Sr$_3$Ir$_4$Sn$_4$ [I$\bar{4}$2m, tetragonal], neutral H at an interstitial site (H$_{\mathrm{i}}$), 33-site supercell / DFT (r2SCAN) / near-Fermi-level density of states (DOS, window half-width ≈ 0.4 eV): 0.420 states/eV per atom
KFeCl$_4$ (001) [P2$_1$/c, monoclinic], film 4.9 angstroms in thickness / r²SCAN+rVV10 / maximum site-projected spin moment: 3.894 μB
tetragonal SrHfO$_3$, Na at the Hf position (Na$_{\mathrm{Hf}}$), 1 out of 6 / DFT (PBEsol) (remark: doubtful) / total spin moment per cell: 0.125 μB / maximum site-projected spin moment: 0.025 μB
TiRu4Ge3 [I4/mmm], Mn substituting for Ti, 1 in 4 / DFT (PBEsol) / near-Fermi-level density of states (DOS, window half-width ≈ 0.4 eV): 0.250 states/eV per atom / spin polarisation in the vicinity of the Fermi level: 25.89 % / total spin moment per cell: 3.091 μB / maximum site-projected spin moment: 3.070 μB